Simulation summary

When an In atom (neighbours O at 2.07, 2.08 and 2.15 Å; nearest metal Ga at 2.93 Å; 1.99 Å from the defect) with the most spin in its sphere at an O vacancy with one H 2.5 Å away (charge 0; as H on metal; the missing O was bonded to 1 In, 1 Ga and 1 Zn; the metals nearest to the vacant site are In at 2.0 Å, Zn at 2.2 Å, In at 2.6 Å, Ga at 3.1 Å and Zn at 3.1 Å) in underdense amorphous InGaZnO4 of density 5.24 g/cm³ is calculated with HSE06 on r2SCAN geometries (remark: a learned potential made the glass; this form is never the stable one in HSE06), the site-projected s spin magnetisation (PAW sphere) is 0.153 electrons, the α minus β p-electron population in the atom's PAW sphere is 0.119 electrons and the on-site d spin population (PAW sphere) is 0.001 electrons.